Simulation summary

formula  symmetry  functional  result
C12H12CoN10O10S2  P-1, #2  HSE06  theoretical Eg^dir 4.27 eV
ScHfIrPt  F-43m, #216  r2SCAN  interband ε2 at 3 eV 6.0; interband ε2 at 5 eV 15